First-principles data

r2SCAN run on Hf5CoSb2 (I4/mcm) finished: largest site-resolved magnetic moment = 1.35 μ_B, spontaneous magnetization = 0.15 T, magnitude of the spin polarisation P at the Fermi energy = 5 %, energetic preference for ferromagnetism over the lowest-lying alternative ordering = 4 meV per magnetic atom
r2SCAN run on VAgAl (P4/nmm) finished: heat of formation = -0.17 eV atom⁻¹
rev-vdW-DF2 run on TiTe5 (Cmcm) finished: heat of formation = -0.35 eV atom⁻¹
PET-MAD, by classical dynamics run on Hf4CN (I41md), temperature: 1600 finished: average linear CTE (300–1600 K, MD with a universal MLIP) = 8.0 10⁻⁶/K